Crystal	System	Theory	Remark	Result
interstitial-type O defect near the boundary of non-crystalline SiO2 on non-crystalline InGaZnO4	1.2 Å into the amorphous InGaZnO4 from interface 1, bonded to 1 In + 1 O at charge +2, bonded to 2 Ga + 1 In at charge -2	TASK	one site in one model; a metastable level in HSE06; the defect moves or rebonds away from this site; the same calculation in HSE06 missed its lab check	E(0/-1) − E_V, with E_V of amorphous InGaZnO4 1.15 eV
W on Ga's site with added H near the interface of amorphous HfO2 on amorphous InGaZnO4	1.4 Å into the amorphous InGaZnO4 from interface 1	DFT-HSE06	one site in one model; one charge is only metastable; the glass itself may hold the carrier; includes a wider rearrangement of the stack; an unsure charge correction; not checked against measurements	E(+4/+3) − E_V, with E_V of amorphous InGaZnO4 3.59 eV; E(+4/+2) − E_V, with E_V of amorphous InGaZnO4 3.06 eV
Al substituting for Ga near the a-Al2O3/a-InGaZnO4 interface	d = 0.3 Å from interface 2 into a-InGaZnO4, local coordination 5 × O	HISS	one site in one model; involves a charge at which the stack's own anions bond to each other; not converged with the cell's size; the same calculation in HSE06 missed its lab check	E(+2/0) − E_V, with E_V of amorphous InGaZnO4 2.08 eV